Simulation summary

silicon [C2/m], +2% uniaxial strain along [100]; SCC-DFTB (tight binding); total energy per atom referenced to zero strain 3.481 meV per atom; uniaxial stress (tension positive) 2.641 GPa
Ba₃SrNb₂O₉ [P-3m1], +2% uniaxial strain along [11-20]; r²SCAN; total energy per atom referenced to zero strain 2.929 meV per atom; uniaxial stress (tension positive) 2.975 GPa